The reaction AlI3* → Al vacancy + AlI3(g) at a top Al atom (originally bonded to 3 F and 3 O) on (0001) surface of fluorinated α-Al2O3, 10.2 F atoms/nm² (on a reconstructed surface, cell area 1.37 nm²) was studied in ωB97M-V//r²SCAN+rVV10 (remark: not checked against measurements; a state may be metastable; the starting site has a lower form; the surface has many rebuilt forms, and lower ones may exist), where its desorption energy of the volatile etch product equals 3.59 eV.
Within rev-vdW-DF2//r²SCAN+rVV10, the reaction AlBr3* → AlBr3(g) at the added Al atom (originally bonded to 5 F) on AlF3/α-AlF3(01-12) with one AlF3 unit added (A = 1.92 nm² per surface cell) (remark: not checked against measurements; a state may be metastable) is found to have a desorption energy of the volatile etch product of 2.31 eV.
Within RPBE//r²SCAN+rVV10, the reaction Hf(HCOO)4* → Hf vacancy + Hf(HCOO)4(g) at a top Hf atom (originally bonded to 4 O and 3 Cl) on Cl-terminated m-HfO2(-111) (9.2 Cl nm⁻²) (A = 1.31 nm² per surface cell) (remark: not checked against measurements; includes the strain of a crowded layer; may include a rearrangement of the surface) is found to have a desorption energy of the volatile etch product of 0.82 eV.
Within r²SCAN+rVV10, the reaction Hf(py)* + 4 F* → HfF4(py)(g) (py = pyridine) at the added Hf atom (originally bonded to 6 F) on HfF4(100) + 1 HfF4 unit (A = 1.52 nm² per surface cell) (remark: not checked against measurements) is found to have a desorption energy of the volatile etch product of 2.75 eV.
Within RPBE//r²SCAN+rVV10, the reaction Zr(NMe2)* + 3 F* → ZrF3(NMe2)(g) at the added Zr atom (originally bonded to 6 F) on β-ZrF4(100) with one additional formula unit of ZrF4 (A = 1.54 nm² per surface cell) (remark: not checked against measurements) is found to have a desorption energy of the volatile etch product of -0.08 eV.